First-principles data

[DFT-PBEsol] tetragonal SnPd14Zr (P4/mmm), neutral Pd vacancy defect (site 1 of 5), relative to the pure elements, supercell of 32 atoms: energy of formation = 1.72 eV
[DFT-PBEsol] hexagonal Fe3LaGe2 (P63/mmc), substitutional As impurity at the Ge site, 1 out of 12: density of electronic states g(E) within roughly 0.4 eV on either side of the Fermi level = 0.822 states/eV per atom, spin polarization near E_F = -18.18 %, total magnetic moment per cell = 26.15 μ_B, max. atomic spin moment m_s = 2.494 μ_B